DFT results

Crystal; Symmetry; Case; Method; Result; experiment
CuAu-I-type Ga2AsSb; -; -; HSE06; calculated band gap 0.25 eV; GaAs0.5Sb0.5 (alloy, F-43m): band gap = 0.81 eV
RuNiAl2; P4/mmm; -3% biaxial strain in the (001) plane; PBE; "density of states within about 0.2 eV of the Fermi level 0.353 states/eV per atom; mean Fermi velocity 5.403 10⁵ m/s; energy relative to the unstrained cell 24.10 meV/atom; mean in-plane stress, positive in tension -10.21 GPa"; -